Computed values

triclinic C26H24Cd2N6O14 (#2) / r²SCAN+rVV10 / elastic stiffness C24 -5.6 GPa / elastic stiffness C25 2.1 GPa / elastic stiffness C26 10.5 GPa / elastic stiffness C34 -2.6 GPa / elastic stiffness C35 4.0 GPa / elastic stiffness C36 2.5 GPa
cubic Cu4PdLa (#216) / r2SCAN / elastic stiffness C11 168 GPa / elastic stiffness C12 89.1 GPa / elastic stiffness C44 39.1 GPa